DFT results

| Formula | Symmetry | System | Theory | Remark | Result |
|---|---|---|---|---|---|
| Hf<sub>2</sub>GeN | P6<sub>3</sub>/mmc | -2.4% biaxial strain in the (0001) plane | PBEsol | - | density of states within about 0.2 eV of the Fermi level 0.331 states/eV per atom; energy relative to the unstrained cell 12.66 meV/atom; mean in-plane stress, positive in tension -6.010 GPa |
| delafossite PdCoO<sub>2</sub> | - | - | LDA | - | density of states within about 0.2 eV of the Fermi level 0.196 states/eV per atom; mean Fermi velocity 4.479 10⁵ m/s |
| Ge5Si2C | Cmm2 | - | optB88-vdW | - | volume 19.8 Å³ per atom |
| Mg<sub>3</sub>N<sub>2</sub> | R-3c | +1% uniaxial strain along [0001] | r2SCAN | - | volume 12.0 Å³ per atom |
| SnPt<sub>3</sub>Te<sub>8</sub> | C2/m | - | r2SCAN+D3(BJ) | - | formation energy -0.35 eV per atom |
| Y<sub>2</sub>O<sub>2</sub>Se | I4/mmm | - | MACE-MPA-0 (machine-learned potential) | - | volume 17.9 Å³ per atom |
| In3AlAs4 | Pm | on the lattice of In3AlSb4 | r2SCAN | without LO-TO splitting | highest zone-center phonon 248 cm⁻¹ |
| CdZnSSe | Pm | - | r2SCAN | - | static dielectric constant 9.4 |